Computed values

We ran r2SCAN on Sr2MgAu3Sn4 (P-4m2, No. 115) and found that its absolute value of eQV_zz/h at the magnesium nucleus is 4.53 MHz and its max. NQR freq. (Mg) is 1.36 MHz. When Y7Pt2Bi2 (Imm2, No. 44) is calculated with r2SCAN, the magnetic moment is 0.00 Bohr magnetons per atom. We ran r2SCAN+U+rVV10 on CuPd2Cl6 (C2/c, No. 15) and found that its copper electric field gradient (V_zz) is -8.00 ×10²¹ V/m², its η_Q(Cu) is 0.03, its absolute value of eQV_zz/h at the copper nucleus is 42.5 MHz and its max. NQR freq. (Cu) is 21.3 MHz. We ran r2SCAN on Pt5GaSi (P4/mmm, No. 123) and found that its Si 3p electron count per atom (filled states) is 2.8 and its band center ε_3p − E_F of occupied Si states is -4.88 eV. We ran r2SCAN+rVV10 on NaLiAl2Te4 (I-4, No. 82) and found that its ab-plane effective electron mass is 0.52 m₀ and its effective mass of electrons along the crystallographic c axis is 0.49 m₀. When Mg4Au5Sb (P4/mmm, No. 123) is calculated with r2SCAN, the ρλ along the worst axis is 20.5 ×10⁻¹⁶ Ω m². When CaLa2Se4 (Fd-3m) is calculated with r2SCAN+rVV10 shifted to the HSE06 gap, the refractive index n (λ → ∞) is 2.28, the high-frequency dielectric constant ε_∞ is 5.19, the index of refraction n for 589 nm light is 2.43, the Abbe value is 11, the direct absorption onset at α = 1 μm⁻¹ is 3.23 eV and the theoretical blueshift of the absorption onset from the bandgap is 0.18 eV. We ran r2SCAN on SrRh3Sn2 (P6/mmm, No. 191) and found that its interband ε_2 at 0.5 eV is 46, its interband ε_2 at 0.75 eV is 18, its interband ε_2 at 1 eV is 12, its interband ε_2 at 1.25 eV is 25, its interband ε_2 at 1.5 eV is 24 and its interband ε_2 at 2 eV is 13. When Mg2ScSbO6 (R3) is calculated with r2SCAN shifted to the HSE06 gap, the direct absorption onset at α = 1 μm⁻¹ is 5.79 eV, the theoretical blueshift of the absorption onset from the bandgap is 0.08 eV, the direct absorption onset at α = 10 μm⁻¹ is 6.09 eV, the direct optical absorption coefficient α at λ = 589 nm is 0.00 per μm and the theoretical maximum power conversion efficiency of a 0.5 μm thick solar cell from direct absorption is 0.0 %. We ran r2SCAN+rVV10 on Cs6H2ClF3 (C2/m) and found that its average partial charge on cesium by Bader partitioning is 0.84 e, its average partial charge on hydrogen by Bader partitioning is -0.76 e, its average partial charge on chlorine by Bader partitioning is -0.84 e and its average partial charge on fluorine by Bader partitioning is -0.89 e. When CeBi2Cu2O4S2 (I4/mmm) is calculated with r2SCAN, the absolute value of the spin moment μ_S at the Ce site (SOC included) is 0.23 Bohr magnetons. When TaVSe4 (C2/m, No. 12) is calculated with r2SCAN+rVV10, the N(E_F) including spin-orbit coupling is 0.19 per eV per atom. We ran r2SCAN+U+rVV10 on RbSrMnBr5 (C2/c, No. 15) and found that its ΔE_f is -1.83 eV atom⁻¹. When orthorhombic perovskite YGaO3 is calculated with r2SCAN, the avg. Bader vol. (Y) is 11.9 Å3, the avg. Bader vol. (Ga) is 6.8 Å3 and the avg. Bader vol. (O) is 12.1 Å3. When AcIn(PO4)2 (P-3, No. 147) is calculated with r2SCAN, the ab-plane effective electron mass is 0.53 m₀ and the effective mass of electrons along the crystallographic c axis is 0.50 m₀. We ran r2SCAN on HfNbMn2 (I4/mmm, No. 139) and found that its spectral reflectance R(λ) at 450 nm is 63 %, its spectral reflectance R(λ) at 550 nm is 65 %, its spectral reflectance R(λ) at 633 nm is 61 % and its spectral reflectance R(λ) at 650 nm is 61 %. We ran r2SCAN on Zr2Pt9Au (P4/mmm) and found that its elastic shear modulus is 80.9 GPa, its Young's modulus (Y) is 217 GPa, its negative ratio of transverse to axial strain is 0.34, its D_calc is 18.3 g/cm³, its bulk modulus is 233 GPa and its elastic anisotropy (universal index) is 0.36. When TiRu3Ga2 (P4/mmm, No. 123) is calculated with r2SCAN, the volume per atom is 13.8 Å^3/atom. When Hg3SiS2F6 (P-3m1, No. 164) is calculated with r2SCAN+rVV10, the theoretical minimum vertical band gap in the presence of SOC is 3.67 eV. We ran r2SCAN on RbLaCr2O8 (P4/nnc, No. 126) and found that its oxygen electric field gradient (V_zz) is 3.64 ×10²¹ V/m², its η_Q(O) is 0.21, its absolute value of eQV_zz/h at the oxygen nucleus is 2.25 MHz and its max. NQR freq. (O) is 0.670 MHz. When Ta4C2SbAs (P-6m2) is calculated with r2SCAN, the unscreened plasma frequency is 4.64 eV, the rms Fermi velocity ⟨v_F²⟩^(1/2) is 5.23 ×10⁵ m/s, the ρ_0 × λ is 13.8 ×10⁻¹⁶ Ω m², the smallest intraband plasma frequency is 4.60 eV, the ħω_p (max) is 4.72 eV and the ρ_0λ along the best axis is 13.8 ×10⁻¹⁶ Ω m². When C13H16N2O5 (P-1) is calculated with r2SCAN+rVV10, the electron DOS effective mass is 16 m₀, the effective density of states in the conduction band at room temperature is 1.7e+21 cm^-3, the gap to the next-higher conduction band is 0.00 eV, the valence-band hole effective mass is 23 m₀, the DOS effective mass m*_DOS (holes) is 12 m₀ and the effective density of states in the valence band at room temperature is 1e+21 cm^-3. When Ti2CuAl (P4/mmm, No. 123) is calculated with r2SCAN, the ħω_p (intraband, unscreened) is 4.59 eV, the lowest of the three principal unscreened plasma energies is 3.45 eV, the lowest plasmon energy is 16.03 eV, the solar energy absorption of an opaque layer is 43 %, the fraction of daylight transmitted by a 10-nm-thick film is 29 % and the width of the hyperbolic region is 0.00 eV. When Ba3Zn2Sn7 (Cmmm, No. 65) is calculated with r2SCAN, the real part of the dielectric function at 633 nm is -6.6 and the imaginary part of the dielectric constant at a wavelength of 633 nm is 19.